First-principles data

According to HSE06 on r2SCAN geometries, a Ga atom (bonded to 5 O; 3.08 Å from the defect) at interstitial H (charge -1; as H on metal; nearest metals Ga at 1.6 Å, Zn at 2.5 Å, Zn at 2.8 Å, Ga at 3.1 Å and Ga at 3.2 Å) in amorphous InGaZnO4 (cooled at 270 K/ps) (remark: such values missed their lab check; a learned potential made the glass; usually not the lowest form at this charge) has a ⁷¹Ga C_Q of -9.6 MHz.